According to PBEsol+DMFT, TiInO2 (C2/m) has a theoretical band gap of 0.00 eV.